DFT results

optB88-vdW//rev-vdW-DF2 run on CH3CH(CH3)CH3(ads) on Al-terminated CuAl2(001), θ phase (remark: the same calculation in rev-vdW-DF2 missed its lab check on binding energies) finished: harmonic free energy of adsorption at 10 Pa (200 °C) = 0.65 eV, harmonic free energy of adsorption at 10 Pa (300 °C) = 0.86 eV, harmonic free energy of adsorption at 10 Pa (400 °C) = 1.07 eV
optB88-vdW//rev-vdW-DF2 run on SiCl4 adsorbed on Si-terminated Mo5Si3(110) (remark: the same calculation in rev-vdW-DF2 missed its lab check on binding energies) finished: harmonic free energy of adsorption at 10 Pa (200 °C) = 0.66 eV, harmonic free energy of adsorption at 10 Pa (300 °C) = 0.89 eV, harmonic free energy of adsorption at 10 Pa (400 °C) = 1.12 eV
rev-vdW-DF2 run on adsorbed cyclo[C(CCH2)CHCHCHCH] on the Ni-terminated δ-Ni2Si(100) surface (axes b < a < c) (remark: this method missed its lab check on binding energies) finished: harmonic free energy of adsorption at 10 Pa (200 °C) = -1.52 eV, harmonic free energy of adsorption at 10 Pa (300 °C) = -1.22 eV, harmonic free energy of adsorption at 10 Pa (400 °C) = -0.92 eV
RPBE//rev-vdW-DF2 run on CH3C(CH3)NH adsorbed on Mo(111) (remark: the same calculation in rev-vdW-DF2 missed its lab check on binding energies) finished: harmonic free energy of adsorption at 10 Pa (200 °C) = 0.49 eV, harmonic free energy of adsorption at 10 Pa (300 °C) = 0.77 eV, harmonic free energy of adsorption at 10 Pa (400 °C) = 1.05 eV
RPBE//rev-vdW-DF2 run on 1,3-cyclohexadiene on the Ru(0001) surface, chd: 1,3-cyclohexadiene (remark: the same calculation in rev-vdW-DF2 missed its lab check on binding energies) finished: harmonic free energy of adsorption at 10 Pa (200 °C) = 0.60 eV, harmonic free energy of adsorption at 10 Pa (300 °C) = 0.88 eV, harmonic free energy of adsorption at 10 Pa (400 °C) = 1.16 eV
optB88-vdW//rev-vdW-DF2 run on Ir(EtCp)(cod) adsorbed on Si-terminated IrSi(011) (axes b < a < c), cod: 1,5-cyclooctadiene (remark: the same calculation in rev-vdW-DF2 missed its lab check on binding energies) finished: harmonic free energy of adsorption at 10 Pa (200 °C) = -0.02 eV, harmonic free energy of adsorption at 10 Pa (300 °C) = 0.28 eV, harmonic free energy of adsorption at 10 Pa (400 °C) = 0.58 eV
r2SCAN+rVV10//rev-vdW-DF2 run on cyclic surface species [CH(SiI3)CHCHCHCH] on the Si termination of CoSi2(111) (remark: the same calculation in rev-vdW-DF2 missed its lab check on binding energies) finished: harmonic free energy of adsorption at 10 Pa (200 °C) = 0.27 eV, harmonic free energy of adsorption at 10 Pa (300 °C) = 0.59 eV, harmonic free energy of adsorption at 10 Pa (400 °C) = 0.92 eV
RPBE//rev-vdW-DF2 run on WO2F2* on W(110) (remark: the same calculation in rev-vdW-DF2 missed its lab check on binding energies) finished: harmonic free energy of adsorption at 10 Pa (200 °C) = -0.86 eV, harmonic free energy of adsorption at 10 Pa (300 °C) = -0.58 eV, harmonic free energy of adsorption at 10 Pa (400 °C) = -0.31 eV